DFT results

With PBEsol, we obtain for pyrite-type palladium diselenide an a-axis lattice constant of 6.155 Å, a mass density of 7.529 g/cm³, a mean nearest-neighbour (NN) spacing of 2.491 Å and a shortest interatomic distance of 2.450 Å. Experiment gives PdSe2 (distorted pyrite-type orthorhombic, Pbca) a density of 6.77 g/cm³.

With PBE, we obtain for neutral antisite Br on the Na sublattice in NaBiF₂Br₂ [P4mm] (under +2% of biaxial strain in the (001) plane, 24-atom cell) an average outward displacement of the defect's nearest neighbors of 0.177 Å and a largest displacement of a host atom of 0.331 Å.